{"compound": "AlMg2Si2", "space_group": "P4/mbm, no. 127", "method": "r²SCAN", "3p-projected electron count per Al site in the occupied bands": 2.6, "DOS-weighted average of E − EF over occupied Al 3p states [eV]": -4.29, "3p-projected electron count per Si site in the occupied bands": 3.5, "DOS-weighted average of E − EF over occupied Si 3p states [eV]": -3.76}
{"compound": "Ir2FeTi", "space_group": "P4/mmm, no. 123", "method": "r²SCAN", "calculated band gap including spin-orbit coupling [eV]": 0.00}
{"compound": "C12H12CoN10O2", "space_group": "P21/c, no. 14", "method": "r²SCAN+rVV10", "O quadrupolar coupling constant CQ (absolute value) [MHz]": 7.17, "highest pure quadrupole resonance frequency of oxygen [MHz]": 1.98}
{"compound": "PuIn2TlI6", "space_group": "R3, no. 146", "method": "HSE", "calculated band gap Eg [eV]": 1.99}
{"compound": "AmSrLiTeO6", "space_group": "Pc, no. 7", "method": "r²SCAN", "b-axis electron effective mass [m_0]": 6.1, "electron mass 27° off the [101] direction [m_0]": 7.9, "electron mass 8° off the [10−1] direction [m_0]": 27}
{"compound": "BiInCoLa4", "space_group": "Cmcm, no. 63", "method": "r²SCAN", "cobalt electric field gradient (Vzz) [×10²¹ V/m²]": -12.5, "EFG asymmetry parameter η at the Co site": 0.01, "Co quadrupolar coupling constant CQ (absolute value) [MHz]": 127, "highest pure quadrupole resonance frequency of cobalt [MHz]": 27.2, "bismuth electric field gradient (Vzz) [×10²¹ V/m²]": -9.80, "EFG asymmetry parameter η at the Bi site": 0.20}
{"compound": "ZnY2Ca", "space_group": "P4/mmm, no. 123", "method": "r²SCAN", "450 nm reflectance [%]": 48, "550 nm reflectance [%]": 63, "633 nm reflectance [%]": 61, "650 nm reflectance [%]": 61}
{"compound": "Ga3CuMg2", "space_group": "Pmm2, no. 25", "method": "r²SCAN", "450 nm reflectance [%]": 72, "550 nm reflectance [%]": 75, "633 nm reflectance [%]": 75, "650 nm reflectance [%]": 74}
{"compound": "ZnCo5Mg2B2", "space_group": "P4/mbm, no. 127", "method": "r²SCAN", "mean Mg Bader volume [Å³]": 5.0, "mean Co Bader volume [Å³]": 13.6, "mean Zn Bader volume [Å³]": 12.7, "mean B Bader volume [Å³]": 8.5}
{"compound": "PdBiTe", "space_group": "Pmn21, no. 31", "method": "r²SCAN+rVV10", "450 nm reflectance [%]": 58, "550 nm reflectance [%]": 60, "633 nm reflectance [%]": 57, "650 nm reflectance [%]": 58}
{"compound": "K6TeCl4", "space_group": "Cmcm, no. 63", "method": "r²SCAN+rVV10", "ΔHf [eV atom⁻¹]": -1.96}
{"compound": "Cr2SeSBr2", "space_group": "Pmm2", "method": "r²SCAN+rVV10", "VBM offset between the two spin channels [eV]": 0.17, "E_CBM(opposite spin) − E_CBM [eV]": 1.19}
{"compound": "CaCs2H2F2", "space_group": "I4/mmm, no. 139", "method": "r²SCAN", "minimum Ca–F interatomic distance [angstrom]": 2.27, "minimum Ca–H interatomic distance [angstrom]": 2.30, "minimum Cs–H interatomic distance [angstrom]": 3.16}
{"compound": "chalcopyrite CuBS2", "method": "r²SCAN", "bandgap pressure coefficient αP [meV/GPa]": -13.1, "calculated dE_g/d ln V [eV]": 1.62, "calculated dE_g^dir/d ln V [eV]": 1.62, "bulk modulus under hydrostatic loading [GPa]": 123}
{"compound": "Ti3Ni4Ge2Si2", "space_group": "Immm", "method": "r²SCAN", "minimum Ni–Si interatomic distance [angstrom]": 2.29, "minimum Ni–Ge interatomic distance [angstrom]": 2.32, "minimum Ti–Si interatomic distance [angstrom]": 2.62, "minimum Ti–Ni interatomic distance [angstrom]": 2.68}
{"compound": "Mg3Ba4H14", "space_group": "P-62m, no. 189", "method": "r²SCAN shifted to the HSE06 gap", "n(E ⊥ c) at 589 nm": 1.99, "RI at 589 nm (along c)": 1.96}
{"compound": "NiNdSi2", "space_group": "Cmcm, no. 63", "method": "r²SCAN", "average net Bader charge per Nd atom [e]": 1.51, "average net Bader charge per Ni atom [e]": -0.83, "average net Bader charge per Si atom [e]": -0.34}
{"compound": "Fe2Fr2Cl7", "space_group": "Cm, no. 8", "method": "r²SCAN+U+rVV10", "minimum Fe–Cl interatomic distance [angstrom]": 2.20, "minimum Fr–Cl interatomic distance [angstrom]": 3.55}
{"compound": "Sc2NiRh3", "space_group": "R-3m", "method": "r²SCAN", "450 nm reflectance [%]": 66, "550 nm reflectance [%]": 67, "633 nm reflectance [%]": 68, "650 nm reflectance [%]": 67}
{"compound": "LaAu2Sb", "space_group": "Pmmn", "method": "r²SCAN", "electronic density of states at the Fermi level N(EF) [per eV per atom]": 0.36}
{"compound": "TiCrB3", "space_group": "Cmcm", "method": "r²SCAN", "worst-axis resistivity scaling figure of merit ρ0 × λ [×10⁻¹⁶ Ω m²]": 19.4}
{"compound": "In2Te2S", "space_group": "Imm2, no. 44", "method": "r²SCAN+rVV10", "occupied Te 5p band center relative to the valence band maximum [eV]": -2.12, "3p-projected electron count per S site in the occupied bands": 4.7, "occupied S 3p band center relative to the valence band maximum [eV]": -1.84}
{"compound": "CuYAs2", "space_group": "I4/mmm, no. 139", "method": "r²SCAN", "4d-projected electron count per Y site in the occupied bands": 2.1, "3d-projected electron count per Cu site in the occupied bands": 9.7, "DOS-weighted average of E − EF over occupied Cu 3d states [eV]": -3.03, "4s-projected electron count per As site in the occupied bands": 1.6, "DOS-weighted average of E − EF over occupied As 4s states [eV]": -11.10, "4p-projected electron count per As site in the occupied bands": 3.8}
{"compound": "SnNaCs2OF5", "space_group": "I4mm, no. 107", "method": "r²SCAN", "minimum Sn–O interatomic distance [angstrom]": 1.90, "minimum Sn–F interatomic distance [angstrom]": 2.01, "minimum Na–O interatomic distance [angstrom]": 2.26, "minimum Cs–O interatomic distance [angstrom]": 3.10}